DFT results

Q: What does SevenNet-0 (machine-learned potential) give for LaYCu2O4 (P-3m1)?
A: The lowest optical-branch frequency at the BZ center (negative for an imaginary mode) is 34.70 cm^-1.